DFT results

- Ni2TlSe2 (space group I4/mmm), (101) surface, 7.3 Å film: DFT-PBEsol density of states within about 0.2 eV of the Fermi energy 0.925 states/eV per atom
- (11-20) Co2TiP2 surface (space group P-3m1, No. 164), 5.4 Å film: DFT (LDA) density of states within about 0.2 eV of the Fermi energy 1.073 states/eV per atom
- In2Nb5 (space group C2/m, No. 12): DFT-HSE06 density of states within about 0.2 eV of the Fermi energy 0.638 states/eV per atom
- Zr3Co2PtAl3 (space group P-62m), (10-10) surface, 12.0 Å film: DFT-r2SCAN density of states within about 0.2 eV of the Fermi energy 0.710 states/eV per atom
- Hf2MnRh (space group P4/mmm), (110) surface, 11.2 Å film: optB88-vdW density of states within about 0.2 eV of the Fermi energy 0.685 states/eV per atom, spin polarization near the Fermi level -48.01 %, max. atomic spin moment m_s 2.193 μB
- Ru2PtGa3, (010) film, about 13 Å thick ({110} on the underlying cubic axes), with Fe for the outermost Ru: DFT (LDA) (remark: doubtful) density of states within about 0.2 eV of the Fermi energy 0.733 states/eV per atom
- AgPd8, (100) surface slab, about 8 Å thick ({110} on the underlying cubic axes): DFT-r2SCAN density of states within about 0.2 eV of the Fermi energy 1.722 states/eV per atom
- (1 0 0) Mo3W6Nb2 surface (space group C2/m, No. 12), 14.2 Å film: DFT-r2SCAN density of states within about 0.2 eV of the Fermi energy 0.582 states/eV per atom
- Ru2MoSi (space group P4/mmm, No. 123): OFR2 density of states within about 0.2 eV of the Fermi energy 0.578 states/eV per atom, Fermi velocity averaged over the Fermi surface 5.276 10⁵ m/s
- (0 0 1) Zn4Ag surface (space group I4/mmm, No. 139), 9.6 Å film: GAM (remark: doubtful) density of states within about 0.2 eV of the Fermi energy 0.415 states/eV per atom
- HfGe2BiO8, (100) surface slab, about 10 Å thick, with S for the outermost O: vdW-DF2 (remark: doubtful) density of states within about 0.2 eV of the Fermi energy 0.238 states/eV per atom
- TaW4Mo4, (100) film, about 10 Å thick (on the ordered crystal's own axes), with Nb for the outermost Mo: DFT-PBEsol density of states within about 0.2 eV of the Fermi energy 0.762 states/eV per atom
- (1 0 0) BiIn2Ti5 surface (space group I4/mmm, No. 139), 10.4 Å film: DFT-PBEsol density of states within about 0.2 eV of the Fermi energy 1.068 states/eV per atom
- (1 1 0) PtCoLa2Ge4 surface (space group Amm2, No. 38), 7.6 Å film: DFT-r2SCAN (remark: doubtful) density of states within about 0.2 eV of the Fermi energy 0.492 states/eV per atom, spin polarization near the Fermi level -4.45 %, max. atomic spin moment m_s 1.700 μB
- WMo2ReSe8 (space group Pm), sheet, 3 layers: rVV10 density of states within about 0.2 eV of the Fermi energy 0.575 states/eV per atom
- (10-10) Al6MnSi2 surface (space group P-62m, No. 189), 17.7 Å film: DFT-PBEsol density of states within about 0.2 eV of the Fermi energy 0.416 states/eV per atom
- InPd2SrSi (space group P4/nmm, No. 129): HISS density of states within about 0.2 eV of the Fermi energy 0.445 states/eV per atom
- (1 1 0) Cu3SrGe2 surface (space group C2/m, No. 12), 3.9 Å film: r2SCAN+D3(BJ)-ATM density of states within about 0.2 eV of the Fermi energy 0.515 states/eV per atom
- Pt3Ti, (100) surface slab, about 8 Å thick, with Ir for the outermost Pt: DFT-PBEsol density of states within about 0.2 eV of the Fermi energy 0.902 states/eV per atom
- YCo2Ga2 (space group I4/mmm): DFT-HSE06 density of states within about 0.2 eV of the Fermi energy 0.412 states/eV per atom
- Ga5Cu2Ba (space group Immm, No. 71): optPBE-vdW density of states within about 0.2 eV of the Fermi energy 0.341 states/eV per atom
- Zr3InC (space group C2/m), (100) surface, 9.7 Å film: DFT-PBEsol density of states within about 0.2 eV of the Fermi energy 0.854 states/eV per atom
- Rh5Co (space group P-3m1), (10-10) surface, 4.6 Å film: DFT-PBEsol density of states within about 0.2 eV of the Fermi energy 1.769 states/eV per atom, spin polarization near the Fermi level -9.47 %, max. atomic spin moment m_s 1.881 μB
- Ti4CuZn (space group P4/mmm), (110) surface, 8.2 Å film: DFT-HSE06 density of states within about 0.2 eV of the Fermi energy 0.810 states/eV per atom
- NiTi3, (001) surface slab, about 8 Å thick, with Pt for the outermost Ni: DFT-PBEsol density of states within about 0.2 eV of the Fermi energy 1.444 states/eV per atom, spin polarization near the Fermi level 1.69 %, max. atomic spin moment m_s 0.097 μB
- (0001) Ga4Ir2Sc surface (space group R-3m, No. 166), 6.9 Å film: vdW-DF-cx density of states within about 0.2 eV of the Fermi energy 0.603 states/eV per atom
- (1 1 0) Co2Mo2W surface (space group I4mm, No. 107), 10.9 Å film: DFT-HSE06 density of states within about 0.2 eV of the Fermi energy 0.399 states/eV per atom, spin polarization near the Fermi level -8.09 %, max. atomic spin moment m_s 1.938 μB
- CuAuZr (space group P-6m2, No. 187): HISS density of states within about 0.2 eV of the Fermi energy 0.476 states/eV per atom, Fermi velocity averaged over the Fermi surface 5.176 10⁵ m/s
- MgLaAg2 (space group P63/mmc), (11-20) surface, 9.6 Å film: MS-B86bl density of states within about 0.2 eV of the Fermi energy 0.765 states/eV per atom
- InCu2Hf (space group Fm-3m, No. 225): DFT-HSE06 density of states within about 0.2 eV of the Fermi energy 0.255 states/eV per atom, Fermi velocity averaged over the Fermi surface 9.188 10⁵ m/s
- (0001) AlPd2Sc4 surface (space group R-3m, No. 166), 22.0 Å film: DFT-PBEsol density of states within about 0.2 eV of the Fermi energy 0.739 states/eV per atom
- LaRh2SbAs (space group P4/nmm): MS1 density of states within about 0.2 eV of the Fermi energy 0.620 states/eV per atom